r2SCAN+rVV10 predicts that TlCuSe [P4/nmm] has an exfoliation energy of 27.9 meV/Å², an exfoliation energy of 75 meV/atom and a layer ionisation energy of 3.34 eV.
r2SCAN predicts that a MgIr3Si7(0001) slab [R-3c] (terminated by Mg over 3 Si) has a work function of 4.12 eV.
HSE06 gives a CuAlS2(001) slab [P-4m2] (terminated by half a layer of Cu over S, from the bulk band edges) an ionization energy of 5.42 eV.
r2SCAN predicts that a Ba2Nb2O7(010) slab [Cmc21] (terminated by O over BaO, from the bulk band edges) has an ionization energy of 6.85 eV.
r2SCAN with HSE06 band edges predicts that a N vacancy in Sr7GeN6 [Pbcn] (crystallographic site 8d, x/a = 0.04, y/b = 0.4, z/c = 0.36) (remark: further charges may be stable) has a transition level above valence band (+3/+2) of 0.53 eV, a transition level below conduction band (+3/+2) of 1.63 eV, a transition level above valence band (+2/+1) of 0.89 eV, a transition level below conduction band (+2/+1) of 1.26 eV, a transition level above valence band (+1/0) of 2.14 eV and a transition level below conduction band (+1/0) of 0.01 eV.
HSE06 predicts that Ag vacancy in Ag5(PO4)Se [P4/nmm] (site 2c at 0.25 0.25 0.03) has a transition level above valence band (0/-1) of 0.06 eV and a transition level below conduction band (0/-1) of 1.29 eV.
r2SCAN predicts that an ordered W0.5Mo0.5(110) slab [Cmmm] (terminated by W over Mo) has a work function of 4.33 eV.
r2SCAN with HSE06 band edges predicts that a native Mg interstitial in rock-salt MgS [Fm-3m] (under the most favorable growth conditions for the defect) (remark: further charges may be stable) has a formation energy with Fermi level at valence band top (charge +2) of -1.75 eV.